- substitutional B on Si site 1 of plane 5, with 4 Si nearest neighbors, in sample 3 of an amorphous Ti0.50Si0.50 contact to Si: a tunnelling model on r2SCAN (VASP, relaxed) common logarithm of the specific contact resistance ρc in Ω·cm² -9.31
- In for Si in plane 2 (site 3, with 4 Si as neighbours) at a contact of amorphous Ti0.33Si0.67 on Si, sample 4: a tunnelling model on HSE06 + SOC common logarithm of the specific contact resistance ρc in Ω·cm² -9.16
- S substituting for Si in the film (site 1, 4 Ti and 3 Si neighbors) of the amorphous Ti0.50Si0.50/Si contact (wide sample 1): a tunnelling model on HSE06 + SOC common logarithm of the specific contact resistance ρc in Ω·cm² -9.19